Computed values

formula & space group & case & theory & result \\
\hline
SrCu2O2 & I41/amd & +1.5% biaxial strain in the (001) plane & PET-OMAD-S (machine-learned potential) & volume per atom 14.5 Å³/atom \\
ZnAl2SnP4 & I-42m & - & PBEsol & E$_{f}$ -0.38 eV/atom \\
Zr$_{4}$AuCu & Cmmm & - & HSE06 & average DOS within approximately ±0.2 eV of the Fermi level 0.455 states/eV per atom \\
TiMoSi$_{2}$ & C2/m & - & WC & average DOS within approximately ±0.2 eV of the Fermi level 0.653 states/eV per atom; average electron speed at the Fermi level 4.607 10⁵ m/s \\
Ti2Ag4Ni2B & I4/mmm & on the lattice of Ti2Rh4Ni2B & PBEsol & average DOS within approximately ±0.2 eV of the Fermi level 1.173 states/eV per atom; spin polarization around the Fermi energy 27.43 %; highest spin moment of any atom 0.807 Bohr magnetons \\
Li3BiS4 & I-42m & - & PET-MAD-S 1.6 (machine-learned potential) & E$_{f}$ -0.88 eV/atom \\
CsSr$_{2}$O$_{6}$I & R$\bar{3}$ & - & r2SCAN & minimum optical phonon frequency ω$_{min}$ at the Γ point (imaginary modes negative) 49.22 cm^-1; mean clamped-ion dielectric constant 3.071; long-wavelength refractive index n$_{∞}$ averaged over polarisation directions 1.752; signed birefringence (n$_{ε}$ − n$_{ω}$) 0.016 \\
ordered Ga$_{0.75}$Al$_{0.25}$P$_{0.25}$As$_{0.75}$ & Pmm2 & - & HSE06 & computed direct gap E$_{g}$,dir 1.898 eV \\
Ga7AlS8 & P3m1 & -0.5% uniaxial strain along [11-20] & r2SCAN+D3(BJ) & avg. transverse strain ε$_{T}$ 0.111 % \\
GdTaO4 & P2/c & +2% biaxial strain in the (001) plane & r2SCAN & highest spin moment of any atom 6.928 Bohr magnetons; E$_{strain}$ 7.990 meV/atom; mean in-plane stress σ$_{∥}$ (positive = tensile) 4.859 GPa \\
PtIn & R$\bar{3}$m & - & LAK & average DOS within approximately ±0.4 eV of the Fermi level 0.335 states/eV per atom \\
HfNbW2C4 & Cmmm & - & optB88-vdW & E$_{f}$ -0.37 eV/atom \\